DFT results

| Formula | Case | Functional | Remark | Result |
|---|---|---|---|---|
| amorphous InGaZnO4 | O atom (bonded to 2 In and 1 Ga; to 3 In and 1 Ga without the defect; 2.68 Å from the defect) at interstitial H (charge -1; as H on metal; nearest metals In at 1.8 Å, In at 1.9 Å, Ga at 3.1 Å, Ga at 3.2 Å and Zn at 3.4 Å) | r²SCAN | such values missed their lab check; a learned potential made the glass; usually not the lowest form at this charge; includes a lasting rearrangement of the glass | ¹⁷O C_Q 5.14 MHz; EFG asymmetry parameter η 0.57 |
| the gas-phase dissociative electron attachment e⁻ + NHCl2 → NCl2⁻ (as loosely held pieces) + H | - | ωB97M-V//ωB97X-D3(BJ) | not checked against measurements | 0 K thermochemical threshold energy 1.28 eV |
| O interstitial in amorphous In-Ga-O (In:Ga = 1:5) | site that forms a peroxide in charge state 0, with O–Ga bond lengths of 1.91 and 2.04 Å for one O and 2.08 and 2.21 Å for the other, EF at the CBM, referenced to ½O2 | HISS | a learned potential made the glass; not checked against measurements, and a related check on crystals missed; one site in one model; includes a lasting rearrangement of the glass | E_form, charge state 0 0.70 eV; E_form, charge state -2 -2.56 eV |
| gaseous InMe(OEt) | name: ethoxo(methyl)indium | r2SCAN-D4//ωB97X-D3(BJ) | not checked against measurements | vertical ionisation energy (VIE) 7.36 eV; adiabatic ionization potential 6.47 eV; electron affinity at the fixed neutral geometry 1.22 eV; adiabatic electron affinity EA_ad 1.65 eV; anion VDE 1.95 eV |